DFT-HSE06 predicts that RuSbAs (P2/m, #10) has a calculated band gap of 0.32 eV.

DFT-r2SCAN predicts that Sc3OsC3 (Cmcm) has a perceptual lightness L* of 67, an a* coordinate in CIELAB color space of 1, a CIELAB b* (+ yellow, − blue) of -3 and a chroma C* of 4.